compound	symmetry	functional	remark	result
PdPt2Sc4	I4/mmm	r2SCAN meta-GGA	-	heat of formation -1.02 eV/atom
P6/mmm La10Si8O3(10-10) on Fm-3m Rh(111)	-	r2SCAN+rVV10	-	work of separation (WoS) 3.74 J m⁻²; shortest film–substrate distance 2.34 Å; work function of La10Si8O3 minus that of Rh -2.21 eV
cubic Pd3Sn(100) on an orthorhombic BaH2(100) substrate	-	r2SCAN+rVV10	this method failed a lab check: work of separation	work of separation (WoS) 2.09 J m⁻²
cubic Co(111) on a hexagonal Mg(0001) substrate	-	r2SCAN+rVV10	-	work of separation (WoS) 2.71 J m⁻²; shortest film–substrate distance 2.51 Å; work function of Co minus that of Mg 1.47 eV
Sn(100) bonded to Sr-terminated SrSnO3(010)	-	r2SCAN+rVV10	-	equilibrium interfacial distance d_0 2.77 Å
orthorhombic Cu2ZnSiS4(010)/cubic AlSb(110) stack	-	r2SCAN+rVV10 with HSE06 band edges	-	VBM of Cu2ZnSiS4 relative to AlSb -0.919 eV; CBM of Cu2ZnSiS4 relative to AlSb 0.227 eV
cubic NdSb(100) on a cubic AlSb(110) substrate	-	r2SCAN+rVV10	-	shortest film–substrate distance 2.76 Å; potential step due to the interface dipole -0.189 eV
cubic ZnFe2O4(110)/orthorhombic LaScO3(001) stack	-	r2SCAN+rVV10 with HSE06 band edges	-	VBM of ZnFe2O4 relative to LaScO3 0.894 eV; CBM of ZnFe2O4 relative to LaScO3 -2.06 eV